Computed values

Crystal, Case, Theory, Remark, Magnitude of the static lattice energy (vibrations neglected) [kJ/mol], Heat of sublimation at 298 K [kJ/mol], Dispersion component (D4) of the static energy of sublimation [kJ/mol]
solid Si2Br6, "molecular crystal, space group C2/m, 1 formula unit per primitive cell", PBE0-D4//rev-vdW-DF2, the same calculation in rev-vdW-DF2 missed its lab check on differences between like compounds, 94.8, 89.8, 104.8